| Crystal | Case | Method | Remark | Mean Bader charge ⟨q_Si⟩ of its bonding partners before the recoil [e] |
|---|---|---|---|---|
| Si(110) surface capped with one H per outermost atom and then modified by adding HCl at an areal density of 0.8 nm⁻² | recoil ejection of Cl from the surface, kick along the outward normal to the Cl atom, which has 1 Cl-Si bond to the surface and lies 0.85 Å below the highest atom, 1.25 nm² cell at 0 K | DFT-r2SCAN | Bader's method divides the host's own bonds unreliably | 0.57 |